DFT results

When LuPd2Pb (space group P6_3/mmc) is calculated with DFT (r2SCAN), the E_f is -0.70 eV atom⁻¹.
Measurements on MoN (phase not stated) find a formation enthalpy of -17 kcal/mol. When MoN (space group P63/mmc) (no spin) is calculated with DFT (r2SCAN), the E_f is -0.50 eV atom⁻¹.
We ran r2SCAN+rVV10 on Fr2AgTaSe4 (space group C2) and found that its E_f is -1.09 eV atom⁻¹.
We ran DFT (r2SCAN) on LiErF4 (space group I4_1/a) and found that its E_f is -4.09 eV atom⁻¹.
When Mo3CoB3 (space group Cmcm) is calculated with DFT (r2SCAN), the E_f is -0.48 eV atom⁻¹.
We ran DFT (r2SCAN) on K2Ni2O3 (space group I4/mmm) and found that its E_f is -1.05 eV atom⁻¹.
When LiH6AsO6 (space group P2_1) is calculated with r2SCAN+rVV10, the E_f is -1.33 eV atom⁻¹.
When KMo2O5 (space group Cmmm) is calculated with r2SCAN+U, the E_f is -2.02 eV atom⁻¹.
We ran r2SCAN+U+rVV10 on tetragonal scheelite BiVO4 and found that its E_f is -2.05 eV atom⁻¹.
When PtGa2MoO6 (space group Cmmm) is calculated with DFT (r2SCAN), the E_f is -1.61 eV atom⁻¹.
We ran r2SCAN+rVV10 on BaTcO3Cl3 (space group P31c) and found that its E_f is -1.87 eV atom⁻¹.
When CsNa2TaS4 (space group Ama2) is calculated with r2SCAN+rVV10, the E_f is -1.32 eV atom⁻¹.
When Rh2MnSb (space group I4/mmm) is calculated with DFT (PBE), the E_f is -0.32 eV atom⁻¹.
When LiGd2AsO6 (space group P21/c) is calculated with DFT (PBE), the E_f is -2.56 eV atom⁻¹.
When LiThNF2 (space group I4_1/amd) is calculated with r2SCAN+rVV10, the E_f is -3.11 eV atom⁻¹.
When Cu2GeSe2S (space group Imm2) is calculated with r2SCAN+rVV10, the E_f is -0.31 eV atom⁻¹.